ScCuO$_2$ (scandium copper oxide), slab model of the (11-20) surface, ≈10 Å thick, Sc → Al substitution at the outermost Sc sites / HSE06 / computed band gap E$_g$: 3.61 eV